{"formula": "Ba₂ZnSi₂O₇", "sg": "C2/c, no. 15", "xc": "r2SCAN+SOC", "spin splitting ΔEVB [meV]": 0.00, "valence-band spin-splitting strength αv [eV Å]": 0.00, "spin splitting ΔCB [meV]": 0.00, "spin-splitting parameter α of the conduction band [eV Å]": 0.00}
{"formula": "TlInF6", "sg": "P-31c", "xc": "r2SCAN+SOC", "spin splitting ΔEVB [meV]": 0.00, "valence-band spin-splitting strength αv [eV Å]": 0.00, "spin splitting ΔCB [meV]": 0.00, "spin-splitting parameter α of the conduction band [eV Å]": 0.00}
{"formula": "AuNpO₂(TeO₃)₂", "sg": "C2/m, no. 12", "xc": "r2SCAN+SOC", "spin splitting ΔEVB [meV]": 0.00, "valence-band spin-splitting strength αv [eV Å]": 0.00, "spin splitting ΔCB [meV]": 0.00, "spin-splitting parameter α of the conduction band [eV Å]": 0.00}
{"formula": "BaAu₂(SO₄)₄", "sg": "C2/m, no. 12", "xc": "r2SCAN+SOC", "spin splitting ΔEVB [meV]": 0.00, "valence-band spin-splitting strength αv [eV Å]": 0.00, "spin splitting ΔCB [meV]": 0.00, "spin-splitting parameter α of the conduction band [eV Å]": 0.00}
{"formula": "Ba2AlTaS6", "sg": "R-3m", "xc": "r2SCAN+SOC", "spin splitting ΔEVB [meV]": 0.00, "valence-band spin-splitting strength αv [eV Å]": 0.00, "spin splitting ΔCB [meV]": 0.00, "spin-splitting parameter α of the conduction band [eV Å]": 0.00}
{"formula": "Mg₃Nb₆O₁₁", "sg": "P3̄m1, no. 164", "xc": "r2SCAN+SOC", "spin splitting ΔEVB [meV]": 0.00, "valence-band spin-splitting strength αv [eV Å]": 0.00, "spin splitting ΔCB [meV]": 0.00, "spin-splitting parameter α of the conduction band [eV Å]": 0.00}
{"formula": "boyleite (ZnSO₄·4H₂O)", "xc": "r2SCAN+SOC", "spin splitting ΔEVB [meV]": 0.00, "valence-band spin-splitting strength αv [eV Å]": 0.00, "spin splitting ΔCB [meV]": 0.00, "spin-splitting parameter α of the conduction band [eV Å]": 0.00}
{"formula": "LiHgCl₃", "sg": "Cmc2₁, no. 36", "xc": "r2SCAN+SOC", "spin splitting ΔEVB [meV]": 6, "valence-band spin-splitting strength αv [eV Å]": 0.06, "spin splitting ΔCB [meV]": 0.00}
{"formula": "monoclinic RbH2PO4", "sg": "P21/c", "xc": "r2SCAN+SOC", "spin splitting ΔEVB [meV]": 0.00, "valence-band spin-splitting strength αv [eV Å]": 0.00, "spin splitting ΔCB [meV]": 0.00, "spin-splitting parameter α of the conduction band [eV Å]": 0.00}
{"formula": "Tl₂SnCl₅F", "sg": "I4mm, no. 107", "xc": "r2SCAN+SOC", "spin splitting ΔEVB [meV]": 0.00, "spin splitting ΔCB [meV]": 0.00}
{"formula": "Al₂Si₂O₅(OH)₄", "sg": "Cc, no. 9", "xc": "r2SCAN+SOC", "spin splitting ΔEVB [meV]": 1, "spin splitting ΔCB [meV]": 0.00}
{"formula": "tetragonal Sr₂CaWO₆", "xc": "r2SCAN+SOC", "spin splitting ΔEVB [meV]": 0.00, "valence-band spin-splitting strength αv [eV Å]": 0.00, "spin splitting ΔCB [meV]": 0.00, "spin-splitting parameter α of the conduction band [eV Å]": 0.00}
{"formula": "CsRbKBi", "sg": "F4̄3m, no. 216", "xc": "r2SCAN+SOC", "spin splitting ΔEVB [meV]": 0.00, "valence-band spin-splitting strength αv [eV Å]": 0.05, "spin splitting ΔCB [meV]": 0.00}
{"formula": "SrGeSeO₆", "sg": "P3̄1c, no. 163", "xc": "r2SCAN+SOC", "spin splitting ΔEVB [meV]": 0.00, "valence-band spin-splitting strength αv [eV Å]": 0.00, "spin splitting ΔCB [meV]": 0.00, "spin-splitting parameter α of the conduction band [eV Å]": 0.00}
{"formula": "C₇H₅KO₅S", "sg": "P1̄, no. 2", "xc": "r2SCAN+SOC", "spin splitting ΔEVB [meV]": 0.00, "valence-band spin-splitting strength αv [eV Å]": 0.00, "spin splitting ΔCB [meV]": 0.00, "spin-splitting parameter α of the conduction band [eV Å]": 0.00}
{"formula": "C₁₉H₁₀O₃", "sg": "P1̄, no. 2", "xc": "r2SCAN+SOC", "spin splitting ΔEVB [meV]": 0.00, "valence-band spin-splitting strength αv [eV Å]": 0.00, "spin splitting ΔCB [meV]": 0.00, "spin-splitting parameter α of the conduction band [eV Å]": 0.00}
{"formula": "Rb3SBr", "sg": "Pnma", "xc": "r2SCAN+SOC", "spin splitting ΔEVB [meV]": 0.00, "valence-band spin-splitting strength αv [eV Å]": 0.00, "spin splitting ΔCB [meV]": 0.00, "spin-splitting parameter α of the conduction band [eV Å]": 0.00}
{"formula": "BaPt(PO₄)₂", "sg": "C2/m, no. 12", "xc": "r2SCAN+SOC", "spin splitting ΔEVB [meV]": 0.00, "valence-band spin-splitting strength αv [eV Å]": 0.00, "spin splitting ΔCB [meV]": 0.00, "spin-splitting parameter α of the conduction band [eV Å]": 0.00}
{"formula": "Sc(SH)S", "sg": "Cmc2₁, no. 36", "xc": "r2SCAN+SOC", "spin splitting ΔEVB [meV]": 0.00, "spin splitting ΔCB [meV]": 0.00}
{"formula": "RbScSiO₄", "sg": "P2₁/m, no. 11", "xc": "r2SCAN+SOC", "spin splitting ΔEVB [meV]": 0.00, "valence-band spin-splitting strength αv [eV Å]": 0.00, "spin splitting ΔCB [meV]": 0.00, "spin-splitting parameter α of the conduction band [eV Å]": 0.00}
{"formula": "Tl2LaYSe4", "sg": "P2/m", "xc": "r2SCAN+SOC", "spin splitting ΔEVB [meV]": 0.00, "valence-band spin-splitting strength αv [eV Å]": 0.00, "spin splitting ΔCB [meV]": 0.00, "spin-splitting parameter α of the conduction band [eV Å]": 0.00}
{"formula": "Zr₃PS₃", "sg": "I4₁32, no. 214", "xc": "r2SCAN+SOC", "spin splitting ΔEVB [meV]": 32, "spin splitting ΔCB [meV]": 4}
{"formula": "CsK₂Au₃", "sg": "P4/mmm, no. 123", "xc": "r2SCAN+SOC", "spin splitting ΔEVB [meV]": 0.00, "valence-band spin-splitting strength αv [eV Å]": 0.00, "spin splitting ΔCB [meV]": 0.00, "spin-splitting parameter α of the conduction band [eV Å]": 0.00}
{"formula": "Ba(NO₃)Cl", "sg": "Pnma, no. 62", "xc": "r2SCAN+SOC", "spin splitting ΔEVB [meV]": 0.00, "valence-band spin-splitting strength αv [eV Å]": 0.00, "spin splitting ΔCB [meV]": 0.00, "spin-splitting parameter α of the conduction band [eV Å]": 0.00}